First-principles data

Calculations on Mo at the Rh(111)/TaN(0001) coincidence interface with N-terminated WC-type TaN (substitutional solute on the Rh sublattice at 0.8 Å from the interfacial plane, 1.00 nm² per solute, 16:13 supercell matching, rotation 13.9°, in-plane strain in TaN of 1.5% and 1.5%) with r²SCAN (remark: not checked against measurements; an idealized interface, with no sites tried inside the TaN) yield a segregation energy from a substitutional site in bulk Rh (negative if bound) of -0.25 eV.